Calculated properties

When BiSb5Se9 [P31m, no. 157] is calculated with N12-SX (remark: doubtful: it includes the strain energy of another functional's geometry), the mixing enthalpy with respect to P-3m1 Bi2Se3 and P-3m1 Sb2Se3 is -0.974 meV/atom.